Crystal, Symmetry, System, Method, Remark, Result
alpha-quartz SiO2, P3221, "C on Si's site next to interstitial Li, charge -1, C1 symmetry, local vibrational mode: the highest of 3, mainly a stretch of O-C", DFT-r2SCAN, "its lab check passed, but had no case like this", harmonic vibrational frequency 1304 1/cm; harmonic LVM frequency (defect carbon as ¹³C instead of ¹²C) 1288 1/cm; ¹⁸O-labelled mode wavenumber in the harmonic approximation (label replacing one ¹⁶O at 1.33 Å from the C of the defect) 1272 1/cm
Si(111) surface with all other sites capped by H, -, "band of the antisymmetric deformation of SiH3 bonded to Si (2 modes per cell) at the reacting site after the step SiH4(g) → SiH3* + H* (at two neighbouring top atoms (bare Si and bare Si)), computational cell 1.2 nm² in area", DFT-PBEsol, the product may have lower forms, ω_harm (intensity-weighted mean) 885 1/cm